First-principles data

| Formula | Space group | System | Method | Result |
|---|---|---|---|---|
| Bi2Sb2Po2Te | R-3m | - | DFT-r2SCAN | calculated band-gap energy 0.00 eV |
| V4Sb5 | Pmma | - | r²SCAN+rVV10 | volume 22.0 A^3/atom |
| Ir2Au3 | Pmmn | - | PET-MAD, harmonic, on a structure that the potential relaxed and DFT didn't | lowest zone-center optical phonon frequency (MLIP, imaginary shown as negative) 3 cm^-1; highest Γ-point phonon frequency without LO-TO splitting (machine-learning potential) 175 cm^-1; minimum phonon frequency over cell-doubling q-points with a machine-learned interatomic potential (negative values denote imaginary frequencies) 1 cm^-1; imaginary soft-mode frequency from an ML potential (most negative value, 0 if none) 0 cm^-1; maximum phonon frequency (machine-learning potential) 199 cm^-1; mean phonon frequency ⟨ω⟩ (MLIP) 103 cm^-1 |
| MnAuNbS4 | Cm | - | r²SCAN+rVV10 | volume 17.9 A^3/atom |
| Cu2TaO4 | Ccc2 | - | DFT-r2SCAN | largest atomic magnetic moment 0.64 Bohr magnetons; magnetization 0.00 T; magnetic energy difference ΔE = E_other − E_FM (lowest-energy other order) -13 meV per magnetic atom |
| Li2Pb2S3 | C2/m | - | DFT-HSE06 | volume 23.2 A^3/atom |
| VPdCuP2 | Pccm | - | a learned potential, on a structure that the potential relaxed and DFT didn't | V_MLIP (MLIP-relaxed geometry, not DFT-relaxed) 17.12 A^3/atom; formation energy from a machine-learning potential on its own relaxed structure without DFT relaxation -0.282 eV atom⁻¹; ΔE_MLIP vs. competing phases (MLIP-relaxed, not DFT-relaxed) 260 meV atom⁻¹ |
| Au10Se15S7O21 | P1 | without spin polarization | r²SCAN+rVV10 | ρ_calc 6.39 g cm⁻³; cohesion energy 3.69 eV atom⁻¹ |
| WSi | P213 | - | DFT-r2SCAN | formation energy -0.16 eV atom⁻¹ |
| Li6TiSi | R-3m | - | DFT-r2SCAN | calculated band-gap energy 0.00 eV |
| Pb2OI2 | C2/m | - | r²SCAN+rVV10 | ρ_calc 6.74 g cm⁻³; energy above the convex hull of competing phases 40 meV atom⁻¹; cohesion energy 3.35 eV atom⁻¹ |
| ScGa2CrSe6 | R-3m | - | r²SCAN+rVV10 | formation energy -0.94 eV atom⁻¹ |
| (22-1)-oriented LaMoN3 surface | C2/c | - | DFT-PBEsol | surface energy 1.05 J/m^2 |
| ZnNi2GeO5 | P63/mmc | - | r²SCAN+U | magnetic moment per atom 0.00 μ_B/atom |
| Zn2SeS | P-42c | - | r²SCAN+rVV10 | G 32 GPa; Young's modulus (Y) 85 GPa |
| CoPdGe | Cmcm | - | DFT-r2SCAN | volume 13.7 A^3/atom |